Task: estimate the PBEsol result for a neutral In vacancy defect in tetragonal Cu<sub>3</sub>In<sub>2</sub>GaSe<sub>6</sub> [#115] (24-atom cell).
Answer: average outward displacement of the defect's nearest neighbors -0.194 Å and greatest distance moved by any host atom 0.213 Å

Q: What does rev-vdW-DF2 give for a neutral Se vacancy defect in rhombohedral germanium(II) selenide (32-atom cell)?
A: The average outward displacement of the defect's nearest neighbors is -0.106 Å and the greatest distance moved by any host atom is 0.701 Å.

Task: estimate the PBE+D3(BJ) result for a neutral W vacancy defect in hexagonal TaWS<sub>2</sub>Se<sub>2</sub> [#187] (24-atom cell).
Answer: average outward displacement of the defect's nearest neighbors 0.052 Å and greatest distance moved by any host atom 0.093 Å

Task: estimate the PBE+D3(BJ) result for a neutral Se vacancy (site 5 of 5) in Pt3TeSe5 [P3m1] (36-atom cell).
Answer: average outward displacement of the defect's nearest neighbors 0.024 Å and greatest distance moved by any host atom 0.123 Å

Task: estimate the PBE result for a neutral As vacancy (next to 1 Al and 3 In) in In3Al2As2Sb3 [Cm] (30-atom cell).
Answer: average outward displacement of the defect's nearest neighbors -0.324 Å and greatest distance moved by any host atom 0.452 Å

Task: estimate the PBE result for a neutral Nb vacancy defect in monoclinic TaNbC [#12] (under +1.5% of biaxial strain in the (11-20) plane, 24-atom cell).
Answer: average outward displacement of the defect's nearest neighbors 0.064 Å and greatest distance moved by any host atom 0.098 Å

Q: What does r²SCAN give for a neutral Pb vacancy in PbSiGe2 [Pmn21] (32-atom cell)?
A: The average outward displacement of the defect's nearest neighbors is -0.364 Å and the greatest distance moved by any host atom is 0.685 Å.

Q: What does PBEsol give for a neutral Ti vacancy defect in hexagonal titanium(IV) oxide [#181] (27-atom cell)?
A: The average outward displacement of the defect's nearest neighbors is -0.025 Å and the greatest distance moved by any host atom is 1.200 Å.

Task: estimate the PBE result for a neutral Zn vacancy defect (site 2 of 4) in monoclinic Zn<sub>4</sub>S<sub>2</sub>SeTe [#6] (32-atom cell).
Answer: average outward displacement of the defect's nearest neighbors -0.062 Å and greatest distance moved by any host atom 0.328 Å

Task: estimate the PBE result for a neutral Ti vacancy (11-fold site) in Ti2P [P-62m] (27-atom cell).
Answer: average outward displacement of the defect's nearest neighbors -0.028 Å and greatest distance moved by any host atom 0.193 Å

Q: What does PBE give for a neutral Mn-on-Ir antisite in Mn3Ir [P63/mmc] (24-atom cell)?
A: The average outward displacement of the defect's nearest neighbors is -0.041 Å and the greatest distance moved by any host atom is 0.051 Å.

Q: What does PBEsol give for a neutral Co vacancy defect (site 2 of 2) in hexagonal TaNbCo<sub>6</sub> [#187] (24-atom cell)?
A: The average outward displacement of the defect's nearest neighbors is -0.012 Å and the greatest distance moved by any host atom is 0.087 Å.